{"compound": "BiScSe3", "space_group": "P21/m", "method": "r2SCANh", "computed electronic band gap [eV]": 1.67}
{"compound": "Rb2MgGeTe4", "space_group": "I-42m", "method": "HSE06", "computed electronic band gap [eV]": 1.60}